crystal  system  method  remark  Fermi level position above the In₀.₅Ga₀.₅As VBM where the stable charge state changes between -2 and -3 [eV]
As vacancy close to the interface between Al₂O₃ and the cation-terminated (001) surface of In₀.₅Ga₀.₅As  IF 1, upper cation-terminated (001) In₀.₅Ga₀.₅As face against Al₂O₃, depth 4.9 Å in In₀.₅Ga₀.₅As, NN: 2 Ga, 2 In  r2SCAN meta-GGA  one site in one model; one charge is only metastable; the defect moves or rebonds away from this site; includes a wider rearrangement of the stack; the same calculation in HSE06 missed its lab check  0.90